Computed values

RPBE on rescaled r2SCAN geometries gives an unsupported Ø 1.86 nm nanowire with [2-1-10] axial orientation, made of WC (tungsten carbide) [P-6m2] (76-atom W38C38 repeat unit) a largest atomic moment, m_max of 0.40 μB, a lowest site magnetic moment (largest moment taken as positive) of -0.25 μB and a net magnetic moment per 76-atom cell (sum of atomic moments) of 0.35 μB.
r2SCAN+rVV10 gives the reaction Zr* + TMEDA(g) → Zr(TMEDA)* (TMEDA = tetramethylethylenediamine) at a top Zr atom (originally bonded to 6 F; already out on the surface, 6.4 Å from its lattice site) on fluorine-terminated m-ZrO2(-111) with a F surface density of 18.0 nm⁻² (1.33 nm² cell of a rebuilt version of the surface) (remark: not checked against measurements; the surface has many rebuilt forms, and lower ones may exist; the surface is metastable, as it has a lower form) a reaction energy of the ligand's uptake of -2.77 eV.
HSE06 on r2SCAN geometries gives an O atom (bonded to 3 In and 1 Zn; 3.07 Å from the defect) at an O vacancy holding two H (charge 0; as two H on metals; the missing O was bonded to 3 In; nearest metals In at 1.8 Å, In at 2.3 Å, In at 2.4 Å, In at 3.1 Å and In at 3.3 Å) in amorphous In-Zn-O with In:Zn = 5:1 (remark: such values missed their lab check; a learned potential made the glass) a ¹⁷O C_Q of 1.37 MHz.
r2SCAN predicts that a Ga atom (bonded to 4 O; to 5 O without the defect; 3.36 Å from the defect) at an O vacancy (charge 0; the missing O was bonded to 3 Ga; nearest metals Ga at 1.5 Å, Ga at 1.6 Å, Ga at 2.6 Å, In at 3.1 Å and Ga at 3.4 Å) in amorphous In-Ga-O with In:Ga = 1:2 (remark: not checked against measurements; a learned potential made the glass; with the core hole its sign may differ) has an initial-state Ga 1s binding energy relative to the average for gallium in the defect-free film of -0.38 eV and a ΔEB(Ga 1s, initial state) with respect to the same site in the defect-free cell of -0.12 eV.